* TaVB3 (Cmcm), neutral B-on-V antisite, 50-atom cell, from the pure elements: r2SCAN+SOC (remark: doubtful: it includes the strain energy of another functional's geometry) formation energy 4.90 eV
* Mg5N8Ta3 (R-3m), neutral missing tantalum atom, 32-atom supercell, referenced to the pure elements: HSE06 (remark: doubtful: it includes the strain energy of another functional's geometry) formation energy 10.02 eV
* NpOS (P4/nmm), neutral Np vacancy, 24-atom cell, from the pure elements: MACE-MPA-0 (machine-learned potential) formation energy 6.39 eV
* huntite-type Al3B4O12Yb, neutral missing boron atom (site 1 of 2), 40-atom supercell, referenced to the pure elements: r2SCAN formation energy 11.61 eV
* I5In4Tl (R-3m), neutral missing iodine atom (site 3 of 3), 30-atom supercell, referenced to the pure elements: PET-OMat-S (machine-learned potential) formation energy 2.12 eV
* Cd4HfSnO8 (P2/m), neutral Cd vacancy (site 2 of 2), 28-atom cell, from the pure elements: HSE06 (remark: doubtful: it includes the strain energy of another functional's geometry) formation energy 5.78 eV
* Sn2GeSi2 (P1), neutral Sn-on-Ge antisite (next to 2 Si and 2 Sn), 30-atom cell, from the pure elements: HSE06 (remark: doubtful: it includes the strain energy of another functional's geometry) formation energy 0.06 eV
* CsScHgF6 (P312), neutral Ne interstitial, 27-atom cell, from the pure elements: HSE06 formation energy 0.11 eV